{"formula": "α-cristobalite SiO2(101) surface with 4.9 single silanol groups/nm²", "case": "reaction Al-O-H* + SiCl4 → Al-O-SiCl3* + HCl (next cycle's ligand exchange; following O-H* + AlMe3 → O-AlMe2* + CH4 and then O-AlMe2* + H2O → O-AlMe(OH)* + CH4 and then O-AlMe(OH)* + H2O → O-Al(OH)2* + CH4; the grafted Al is bonded to one O and one OH of the surface), simulation cell of area 1.63 nm²", "xc": "HSE06-D3(BJ)//r2SCAN+rVV10", "remark": "r2SCAN+rVV10 missed its lab check on barriers; a barrierless path may exist; the starting surface has a lower form", "activation barrier (from the adsorbed state) [eV]": 0.37, "transition-state energy (relative to the separated reactants) [eV]": -0.21, "reverse barrier (from the adsorbed products) [eV]": 0.90, "overall barrier (largest rise from any state to a later one, desorption included) [eV]": 0.37}
{"formula": "Ge(110), with one F on each top Ge atom", "case": "etch step (*Ge)(*GeF)2GeF + H2O(g) → (*Ge)(*GeF)GeF(OH) + *GeHF (H2O breaking the Ge-Ge chain bond), 1.36 nm² cell", "xc": "HSE06-D3(BJ)//r2SCAN+rVV10", "remark": "r2SCAN+rVV10 missed its lab check on barriers", "activation barrier (from the adsorbed state) [eV]": 1.90, "transition-state energy (relative to the separated reactants) [eV]": 1.42, "reverse barrier [eV]": 0.77}
{"formula": "Si3N4 (amorphous, surface NH2: 4.3 nm⁻², surface NH: 4.3 nm⁻²)", "case": "etch step (*N)2(*NH)Si(NH2) + HF(g) + H2O(g) → (*N)2(*NH)SiF + H2O(g) + NH3(g) (HF replacing NH2, with H2O as the proton's relay), scission of the 1.71 Å bond at the Si with starting Si-N bonds of 1.71, 1.71, 1.81 and 1.85 Å, in-plane cell area 1.16 nm²", "xc": "rev-vdW-DF2//r2SCAN+rVV10", "remark": "r2SCAN+rVV10 missed its lab check on barriers; a higher saddle may lie on the way; its edge-sharing tetrahedra may be unusually reactive; one patch of a glass that a learned potential made; one site of one small amorphous model; the saddle covers only part of the step; the surface is metastable, as it has a lower form", "activation barrier (from the adsorbed state) [eV]": 1.11, "transition-state energy (relative to the separated reactants) [eV]": -0.57, "reverse barrier (from the adsorbed products) [eV]": 1.31}